Simulation summary

a-InGaZnO₄ cooled at a rate of 270 × 10¹² K/s, Zn atom (bonded to 4 O; 3.53 Å from the defect) at interstitial H (charge -1; as H on metal; nearest metals Ga at 1.6 Å, Ga at 2.0 Å, In at 2.6 Å, Zn at 3.5 Å and Zn at 3.5 Å)
functional: r²SCAN
remark: such values missed their lab check; a learned potential made the glass; usually not the lowest form at this charge
⁶⁷Zn quadrupolar coupling constant C_Q: -20.9 MHz
asymmetry ηQ of the quadrupole coupling tensor: 0.57